DFT results

| Formula | Symmetry | Theory | Density ρ [g/cm³] | E_compound − E_competing phases [meV per atom] | E_coh per atom [eV per atom] |
|---|---|---|---|---|---|
| Al2CuKSe4 | Ama2 | r²SCAN+rVV10 | 3.82 | 62 | 3.90 |